## Fe1 La4 Sb2 Se10 [Pbcm]
r²SCAN+rVV10 results
electron effective mass: 1.90 m_e

## As3 Ge1 Pd4 Sr2 [P-4m2]
r²SCAN results
interband contribution to ε_2 at 3 eV: 4.1
interband contribution to ε_2 at 5 eV: 6.4

## C8H14N4OS [P-1]
HSE06 results
computed min. direct gap: 4.04 eV
computed E_gap with SO coupling: 4.02 eV

## Mo1 Sb2 Ti6 [P-62m]
r²SCAN results
enthalpy of formation: -0.3 eV per atom

## Ba2 Bi1 O6 Tl1 [C2/m]
r²SCAN shifted to the HSE06 gap results
real part of the refractive index for E ∥ b at 589 nm: 2.33
RI at 589 nm (vibration direction 46° from a): 2.38
refractive index at 10° from [001] at a wavelength of 589 nm: 2.41

## TaVWRu [F-43m]
r²SCAN results
computed E_gap with SO coupling: 0.00 eV

## Ag2 Bi2 Cs1 Rb3 [Pm]
r²SCAN+rVV10 results
volume: 40 Å3/atom

## Ca2 Rh12 Si7 [P-6]
r²SCAN results
mean Bader charge on calcium atoms: 1.41 e
mean Bader charge on rhodium atoms: -0.73 e
mean Bader charge on silicon atoms: 0.85 e

## N8 Sm5 Tb3 [R-3m]
r²SCAN results
remark: 4f levels left out
distance to the convex hull: 6 meV atom⁻¹
crystal density: 8.87 g/cm³

## Y2FeIn8 [P4/mmm]
r²SCAN results
N_4d(E_F) of Y in states/(eV·Y atom): 0.42
N_3d(E_F) of Fe in states/(eV·Fe atom): 0.84
N_5s(E_F) of In in states/(eV·In atom): 0.063
N_5p(E_F) of In in states/(eV·In atom): 0.19

## Fe3 Rh4 Zn1 [R-3m]
r²SCAN results
N_3d(E_F) of Fe in states/(eV·Fe atom): 0.53
N_4d(E_F) of Rh in states/(eV·Rh atom): 0.14
N_3d(E_F) of Zn in states/(eV·Zn atom): 0.005

## B1 Ca1 Sn1 [P-6m2]
r²SCAN results
interband contribution to ε_2 at 3 eV: 17
interband contribution to ε_2 at 5 eV: 9.2